Calculated properties

We ran rev-vdW-DF2 on CH₃O* → CH₃* + O* on Mo(111) (remark: not checked against measurements) and found that its surface reaction energy ΔE, each adsorbate in its own cell is -1.02 eV.
We ran optB88-vdW//rev-vdW-DF2 on loss of a C atom from CC(O)O* to the Ru(0001) surface, leaving CO₂* + C* (remark: not checked against measurements) and found that its surface reaction energy ΔE, each adsorbate in its own cell is -0.28 eV.
When the reaction Si-O + H2 → Si-H + H-O of one molecule with one Si-O bond in amorphous SiO2 (at one 1.62 Å bond picked for a low transition state, with the attacked Si bonded to 4 O, and the leaving O to 2 Si at an angle of 132° to the bond) is calculated with r2SCAN on r2SCAN+rVV10 geometries (remark: the same calculation in r2SCAN+rVV10 missed its lab check on reaction energies; a learned potential made the glass), the reaction energy ΔE referenced to the isolated molecule and the bare glass, negative if favorable is 0.58 eV.
When the reaction CF3CO* → CF3* + CO* on Rh(111) precovered with 4.0 I per nm² (1.01 nm² cell) is calculated with r2SCAN+rVV10//rev-vdW-DF2 (remark: not checked against measurements; the slab's lower magnetic state isn't used), the surface reaction energy ΔE, each adsorbate in its own cell is -0.95 eV.
We ran RPBE//rev-vdW-DF2 on cleavage of fluorine from surface-bound AlClF₂, with AlClF and F both staying adsorbed, on Al₃Ta(110) terminated by aluminum (remark: this method puts whole depositions too far uphill) and found that its surface reaction energy ΔE, each adsorbate in its own cell is 0.73 eV.
When the reaction Ge2H6(g) → GeH3* + GeH3* (dissociative adsorption; the two halves go to facing atoms of two dimer rows) at whichever two nearby dimer atoms give the lowest path (bare Si and bare Si) on 2×1-reconstructed clean Si(001) surface at +1.5% biaxial in-plane strain (2.44 nm² surface cell) is calculated with rev-vdW-DF2//r2SCAN+rVV10 (remark: not checked against measurements; the path was followed in a higher electronic state), the reaction energy relative to the separated reactants is -1.97 eV.
We ran RPBE//rev-vdW-DF2 on hydrogen abstraction from N₂H₄* by acac*, yielding NH₂NH* and Hacac*, on Ir(111) (Hacac: acetylacetone (enol), acac: acetylacetonate) (remark: not checked against measurements) and found that its surface reaction energy ΔE, each adsorbate in its own cell is -0.09 eV.